{"formula": "InCuNiHf", "sg": "F-43m, No. 216", "xc": "DFT (LDA)", "lowest ω_opt(Γ) (< 0 if imaginary) [cm^-1]": 135.2}